Simulation summary

Crystal; Space group; System; Functional; CBM depth below vacuum [eV]
SrMgF4; Cmc21; (010) surface, 22.1 Å film; PBE0@PBE; 0.93